Q: What does r2SCAN shifted to the HSE06 gap give for orthorhombic LiMg$_3$P$_3$O$_{11}$ (space group Pnma, no. 62)?
A: The long-wavelength refractive index is 1.57, the high-frequency dielectric constant ε$_∞$ is 2.48, the refractive index n (λ = 589 nm) is 1.58, the double refraction at long wavelengths is 0.001, the Δn(589 nm) is 0.001 and the Abbe number is 89.

Q: What does r2SCAN+rVV10 shifted to the HSE06 gap give for orthorhombic ZrCdCs$_2$S$_4$ (space group Fddd, no. 70)?
A: The long-wavelength refractive index is 2.02, the high-frequency dielectric constant ε$_∞$ is 4.10, the refractive index n (λ = 589 nm) is 2.11, the double refraction at long wavelengths is 0.096, the Δn(589 nm) is 0.110 and the Abbe number is 17.

Q: What does r2SCAN+rVV10 shifted to the HSE06 gap give for 1T-zirconium disulfide?
A: The long-wavelength refractive index is 2.84, the high-frequency dielectric constant ε$_∞$ is 8.09, the refractive index n (λ = 589 nm) is 3.30, the double refraction at long wavelengths is 0.388, the Δn(589 nm) is 0.538 and the direct absorption onset at α = 1 μm⁻¹ is 2.50 eV.
When it is measured, the refractive index is 1.74 (at 589 nm, least principal value) and the electronic permittivity is 9.23 (CdI2 type, in the basal plane, 298 K, infrared reflectance).

Task: estimate the r2SCAN+rVV10 shifted to the HSE06 gap result for trigonal HfNaKBr$_6$ (space group P$\bar{3}$1c, no. 163).
Answer: long-wavelength refractive index 1.80, high-frequency dielectric constant ε$_∞$ 3.25, refractive index n (λ = 589 nm) 1.85, double refraction at long wavelengths 0.001, Δn(589 nm) 0.003 and Abbe number 23

Q: What does r2SCAN+rVV10 shifted to the HSE06 gap give for LaMnInSe3 (space group P21/m)?
A: The long-wavelength refractive index is 2.79, the high-frequency dielectric constant ε$_∞$ is 7.81, the refractive index n (λ = 589 nm) is 3.17, the double refraction at long wavelengths is 0.064, the Δn(589 nm) is 0.148 and the direct absorption onset at α = 1 μm⁻¹ is 2.36 eV.

Q: What does r2SCAN+rVV10 shifted to the HSE06 gap give for CsTlCl3 (space group I4/m)?
A: The long-wavelength refractive index is 1.99, the high-frequency dielectric constant ε$_∞$ is 3.98, the refractive index n (λ = 589 nm) is 2.40, the double refraction at long wavelengths is 0.034, the Δn(589 nm) is 0.095 and the direct absorption onset at α = 1 μm⁻¹ is 2.38 eV.

Task: estimate the r2SCAN shifted to the HSE06 gap result for SrMg3(CO3)4 (space group R32).
Answer: long-wavelength refractive index 1.63, high-frequency dielectric constant ε$_∞$ 2.64, refractive index n (λ = 589 nm) 1.64, double refraction at long wavelengths 0.165, Δn(589 nm) 0.173 and Abbe number 72

Task: estimate the r2SCAN+rVV10 shifted to the HSE06 gap result for monoclinic YCa$_2$NaBr$_8$ (space group P2/m, no. 10).
Answer: long-wavelength refractive index 1.79, high-frequency dielectric constant ε$_∞$ 3.22, refractive index n (λ = 589 nm) 1.83, double refraction at long wavelengths 0.026, Δn(589 nm) 0.028 and Abbe number 31